First-principles data

| Formula | Case | Method | Remark | ¹⁷O quadrupolar coupling constant C_Q [MHz] | EFG asymmetry parameter η |
|---|---|---|---|---|---|
| amorphous In-Ga-Zn oxide (In:Ga:Zn = 2:1:1) | O atom (bonded to 2 In and 1 Ga; 2.84 Å from the defect) at an O vacancy holding one H (charge -1; as H on metal; the missing O was bonded to 2 In and 1 Ga; nearest metals Ga at 1.5 Å, In at 1.7 Å, In at 2.3 Å, Ga at 3.8 Å and In at 3.9 Å) | r²SCAN | such values missed their lab check; a learned potential made the glass; metals trap two of the electrons, and in HSE06 such forms are almost never as stable as charge +1 | 5.60 | 0.66 |